## C10H10Cl6N2O2U (P-1)
r²SCAN shifted to the HSE06 gap + SOC results
refractive index in the long-wavelength limit: 1.73
high-frequency dielectric constant ε_∞: 2.98
index of refraction at 589 nm: 1.76
long-wavelength birefringence: 0.258
refractive-index anisotropy at 589 nm: 0.280
Abbe coefficient: 31

## KLiMoO4·H2O (Pbca)
r²SCAN shifted to the HSE06 gap results
refractive index in the long-wavelength limit: 1.73
high-frequency dielectric constant ε_∞: 3.01
index of refraction at 589 nm: 1.76
long-wavelength birefringence: 0.038
refractive-index anisotropy at 589 nm: 0.039
Abbe coefficient: 36